MoP [P-6m2]
functional: DFT-PBEsol
density of states within about 0.2 eV of the Fermi level: 0.383 states/eV per atom
mean Fermi velocity: 6.331 10⁵ m/s

wurtzite GaN [P63mc], (10-10) surface, 8.4 Å film
functional: DFT (LDA)
remark: doubtful: it includes the strain energy of another functional's geometry
surface energy: 1.96 J/m²

orthorhombic ZnGeAsP [#24]
functional: PET-MAD-S 1.6 (machine-learned potential)
energy of formation: -0.25 eV per atom

SnSi2O6 [C2/c]
functional: rigid-ion Morse (force field)
volume: 12.2 Å³ per atom

rhombohedral LiGeSi (11-20) surface [#160], d_slab = 5.8 Å
functional: DFT-PBE
density of states within about 0.2 eV of the Fermi level: 0.267 states/eV per atom

rhombohedral In2Ga2AlP5 [#160]
functional: PET-OMat-S+D3(BJ) (machine-learned potential)
remark: without LO-TO splitting
top optical phonon: 445 cm⁻¹

orthorhombic VTa2NbC4 [#25]
functional: DFT-PBEsol
density of states within about 0.4 eV of the Fermi level: 0.416 states/eV per atom

Mn2NiZn [P4/mmm], (110) surface, 4.1 Å film
functional: DFT-PBE
density of states within about 0.2 eV of the Fermi level: 0.688 states/eV per atom
spin polarisation near the Fermi level: -30.37 %
largest spin moment on one atom: 3.720 μB

monoclinic PdAsP [#9], Pd-site Ag (Ag_Pd), doped with 8.33% silver
functional: DFT (LDA)
lattice constant a: 6.864 Å
lattice constant b: 6.020 Å
lattice constant c: 6.006 Å
mean distance from the doped site to its 4 nearest neighbours: 2.446 Å
change in volume per atom: 0.654 %

Cu2WS4, 2D form
functional: DFT-r2SCAN
ionization potential: 5.86 eV

Nb3SnSe2S6, 2D form
functional: DFT-PBEsol
density of states within about 0.4 eV of the Fermi level: 0.448 states/eV per atom

Sb4SeSTe4, sheet
functional: DFT-PBEsol
remark: doubtful
electron affinity: 4.77 eV

hexagonal PdNiSi (10-10) surface [#189], d_slab = 5.3 Å
functional: DFT-PBEsol
density of states within about 0.2 eV of the Fermi level: 0.423 states/eV per atom

monoclinic ordered Hf0.8Zr0.2S2 [#12]
functional: PBE+D3(BJ)
mean spacing of the layers: 5.751 Å

hexagonal VMoN2 (11-20) surface [#187], d_slab = 5.7 Å
functional: DFT (LDA)
work function: 4.29 eV

In5GaSe6, 2D form
functional: DFT-PBEsol
electron affinity: 4.05 eV

LiBSiO4 [I-4], neutral Si vacancy, 35-atom cell, from the pure elements
functional: DFT-PBEsol
defect formation energy: 15.03 eV

MnP-type NiGe (001) surface, d_slab = 8.5 Å
functional: WC
surface energy: 1.76 J/m²

Ba3Zn3As2TeO14 [P321]
functional: MACE-MPA-0 (machine-learned potential)
energy of formation: -2.02 eV per atom

ZrTi2S6 [P-3m1], Br substituting for S (site 2 of 3), 16.7% Br
functional: DFT-HSE06
remark: doubtful: the moment doesn't fit the electron count, so bands are partly filled on this k-mesh
computed gap between filled and empty levels: 0.000 eV
net spin moment of the cell: 0.520 μB
largest spin moment on one atom: 0.168 μB

NiAs-type PtPb (10-10) surface, d_slab = 7.5 Å
functional: DFT-PBE
remark: doubtful: it includes the strain energy of another functional's geometry
surface energy: 0.74 J/m²

orthorhombic Ba2PbAs2 (100) surface [#36], d_slab = 8.9 Å
functional: PBEsol+D3
remark: doubtful: it includes the strain energy of another functional's geometry
surface energy: 0.69 J/m²

FeNi3B4 [Pm], Co substituting for Fe, 1 in 4
functional: DFT-PBEsol
density of states within about 0.4 eV of the Fermi level: 0.415 states/eV per atom
spin polarisation near the Fermi level: -3.21 %
net spin moment of the cell: 0.913 μB
largest spin moment on one atom: 0.535 μB

MnSe [R-3m], Ni substituting for Mn, 1 in 14
functional: DFT (LDA)
computed widest gap near the Fermi level: 0.232 eV
computed gap between filled and empty levels: 0.177 eV
lab value: undoped MnSe (NaCl type, Fm-3m): band gap = 2.5 eV